Computed values

Compound & System & Theory & Remark & Result \\
\hline
wurtzite ZnS containing 25 at.% cadmium relative to total cations & single-domain, fully relaxed Zn$_{36}$Cd$_{12}$S$_{48}$ supercell, one special quasi-random structure & r2SCAN meta-GGA & not checked against measurements & e33 piezoelectric coefficient 0.26 C m⁻²; e31 piezoelectric coefficient -0.18 C m⁻²; e15 piezoelectric coefficient -0.14 C m⁻²; effective thin-film piezoelectric coefficient e$_{31}$,f -0.27 C m⁻² \\
Sc-doped wurtzite AlN with Sc on 25% of cation sites, filling adjacent (0001) planes one after another & fully relaxed Al$_{36}$Sc$_{12}$N$_{48}$ supercell, single-domain & DFT-LDA & - & e33 piezoelectric coefficient 1.59 C m⁻²; e31 piezoelectric coefficient -0.54 C m⁻²; e15 piezoelectric coefficient -0.44 C m⁻²; effective thin-film piezoelectric coefficient e$_{31}$,f -1.22 C m⁻² \\
polar Pca2₁ phase of ZrO$_2$ with 6.25 cat.% Dy and compensating vacancies on 1.56% of O sites & σ = 0, Zr$_{30}$Dy$_2$O$_{63}$ SQS (one configuration), monodomain, direction 1 = longest axis, direction 3 = +P defined from the fluorite structure & r2SCAN+rVV10 & not checked against measurements & e33 piezoelectric coefficient -1.55 C m⁻²; e31 piezoelectric coefficient -1.29 C m⁻²; e32 piezoelectric coefficient -1.82 C m⁻²; e15 piezoelectric coefficient -0.18 C m⁻²; e24 piezoelectric coefficient 0.71 C m⁻² \\
Zn-Nb co-doped wurtzite GaN with 16.7% Zn and 8.33% Nb on the cation sites & single-domain, fully relaxed Ga$_{36}$Zn$_8$Nb$_4$N$_{48}$ supercell, one special quasi-random structure & DFT (PBEsol) & not checked against measurements & e33 piezoelectric coefficient 0.89 C m⁻²; e31 piezoelectric coefficient -0.36 C m⁻²; e15 piezoelectric coefficient -0.23 C m⁻²; effective thin-film piezoelectric coefficient e$_{31}$,f -0.64 C m⁻² \\
Mg-Zr co-doped wurtzite GaN with 16.7% Mg and 16.7% Zr on the cation sites & (0001) film, 0% biaxial strain, one Ga$_{32}$Mg$_8$Zr$_8$N$_{48}$ SQS, single-domain & DFT-LDA & not checked against measurements & e33 piezoelectric coefficient 1.97 C m⁻²; e31 piezoelectric coefficient -0.54 C m⁻²; e15 piezoelectric coefficient -0.32 C m⁻²; effective thin-film piezoelectric coefficient e$_{31}$,f -1.49 C m⁻² \\
polar o-ZrO$_2$ co-doped on the cation sublattice with Al (12.5%) and Ta (12.5%) & σ = 0, Zr$_{24}$Al$_4$Ta$_4$O$_{64}$ SQS (one configuration), monodomain, direction 1 = longest axis, direction 3 = +P defined from the fluorite structure & DFT (PBEsol) & not checked against measurements & e33 piezoelectric coefficient -1.80 C m⁻²; e31 piezoelectric coefficient -2.90 C m⁻²; e32 piezoelectric coefficient -2.03 C m⁻²; e15 piezoelectric coefficient -0.47 C m⁻²; e24 piezoelectric coefficient 0.70 C m⁻² \\
Ca-Zr co-doped wurtzite AlN with 12.5% Ca and 12.5% Zr on the cation sites & single-domain, fully relaxed Al$_{36}$Ca$_6$Zr$_6$N$_{48}$ supercell, one special quasi-random structure & DFT (PBEsol) & not checked against measurements & e33 piezoelectric coefficient 2.12 C m⁻²; e31 piezoelectric coefficient -0.70 C m⁻²; e15 piezoelectric coefficient -0.31 C m⁻²; effective thin-film piezoelectric coefficient e$_{31}$,f -1.83 C m⁻² \\
columnar-ordered Sc-substituted wurtzite GaN (Sc on 50% of cation sites, filled columns parallel to the c axis) & fully relaxed Ga$_{24}$Sc$_{24}$N$_{48}$ supercell, single-domain & DFT (PBEsol) & not checked against measurements & e33 piezoelectric coefficient 2.35 C m⁻²; e31 piezoelectric coefficient -0.58 C m⁻²; e15 piezoelectric coefficient -0.21 C m⁻²; effective thin-film piezoelectric coefficient e$_{31}$,f -2.35 C m⁻² \\
wurtzite AlN with Ca on 16.7% of the cation sites and Hf on 16.7% of the cation sites & (0001) film at 0% biaxial strain, one quasi-random Al32Ca8Hf8N48 cell, single domain & r2SCAN meta-GGA & not checked against measurements & e33 piezoelectric coefficient 1.61 C m⁻²; e31 piezoelectric coefficient -0.73 C m⁻²; e15 piezoelectric coefficient -0.30 C m⁻²; effective thin-film piezoelectric coefficient e$_{31}$,f -1.54 C m⁻² \\
Y-doped wurtzite AlN with Y on 8.33% of cation sites, filling adjacent (0001) planes one after another & fully relaxed Al$_{44}$Y$_4$N$_{48}$ supercell, single-domain & r2SCAN meta-GGA & not checked against measurements & e33 piezoelectric coefficient 1.50 C m⁻²; e31 piezoelectric coefficient -0.55 C m⁻²; e15 piezoelectric coefficient -0.39 C m⁻²; effective thin-film piezoelectric coefficient e$_{31}$,f -1.06 C m⁻² \\
polar orthorhombic (Pca21) Hf0.5Zr0.5O2 with Y on 6.25% of the cation sites and compensating vacancies on 1.56% of the O sites & stress-free, one quasi-random Hf15Zr15Y2O63 cell, single domain, axis 1 the long one and 3 along the polarization as counted from fluorite & DFT (PBEsol) & not checked against measurements & e33 piezoelectric coefficient -1.32 C m⁻²; e31 piezoelectric coefficient -1.22 C m⁻²; e32 piezoelectric coefficient -1.48 C m⁻²; e15 piezoelectric coefficient -0.19 C m⁻²; e24 piezoelectric coefficient 0.69 C m⁻² \\
polar orthorhombic (Pca21) Hf0.5Zr0.5O2 with Al on 6.25% of the cation sites and compensating vacancies on 1.56% of the O sites & (001) film at -3% biaxial strain, one quasi-random Hf15Zr15Al2O63 cell, single domain, axis 1 the long one and 3 along the polarization as counted from fluorite & DFT (PBEsol) & not checked against measurements & e33 piezoelectric coefficient -0.07 C m⁻²; e31 piezoelectric coefficient -0.12 C m⁻²; e32 piezoelectric coefficient -1.53 C m⁻²; e15 piezoelectric coefficient 0.11 C m⁻²; e24 piezoelectric coefficient 1.07 C m⁻² \\